Calculated properties

Q: What does ωB97M-V//ωB97X-D3(BJ) give for gaseous Mn(OH)(acac) (name: (acetylacetonato)(hydroxo)manganese)?
A: The O 2p share of the orbital emptied by vertical ionization is 50 %, the Mn 3d share of the orbital emptied by vertical ionization is 37 %, the C 2p share of the orbital emptied by vertical ionization is 8 % and the root-mean-square radius of the orbital emptied by vertical ionization is 1.9 Å.